Crystal, Space group, Theory, Remark, Formation energy [eV/atom]
HgZn2S2Te, P3m1, r²SCAN+D4, -, -0.6
WPtCu, P4/nmm, BEEF-vdW, doubtful: it includes the strain energy of another functional's geometry, -0.1